First-principles data

When the vapor-phase conversion of Si(CH3)2(OCH3)2 and Al(CH3)3 into Si(CH3)3(OCH3) and Al(CH3O)(CH3)2 by exchange of ligands is calculated with ωB97M-V//ωB97X-D3(BJ), the Eckart tunneling factor at the highest transition state (100 °C) is 1, the Eckart tunneling factor at the highest transition state (200 °C) is 1, the Eckart tunneling factor at the highest transition state (300 °C) is 1 and the Eckart tunneling factor at the highest transition state (400 °C) is 1.
We ran ωB97M-V//ωB97X-D3(BJ) on the gas-phase abstraction CrO2Cl2 + SiH3 → CrO2Cl + SiH3Cl and found that its Eckart tunneling factor at the highest transition state (100 °C) is 1, its Eckart tunneling factor at the highest transition state (200 °C) is 1, its Eckart tunneling factor at the highest transition state (300 °C) is 1 and its Eckart tunneling factor at the highest transition state (400 °C) is 1.
We ran ωB97M-V//ωB97X-D3(BJ) on the gas-phase oxidative addition of NH3 to Ru(CH2CHCH2)2 to form RuH(CH2CHCH2)2(NH2) and found that its Eckart tunneling factor at the highest transition state (100 °C) is 2.1, its Eckart tunneling factor at the highest transition state (200 °C) is 1.6, its Eckart tunneling factor at the highest transition state (300 °C) is 1.4 and its Eckart tunneling factor at the highest transition state (400 °C) is 1.3.
When the gas-phase addition reaction of OsO4 with HBr giving OsO3(OH)Br is calculated with ωB97M-V//ωB97X-D3(BJ), the Eckart tunneling factor at the highest transition state (100 °C) is 2.3, the Eckart tunneling factor at the highest transition state (200 °C) is 1.7, the Eckart tunneling factor at the highest transition state (300 °C) is 1.4 and the Eckart tunneling factor at the highest transition state (400 °C) is 1.3.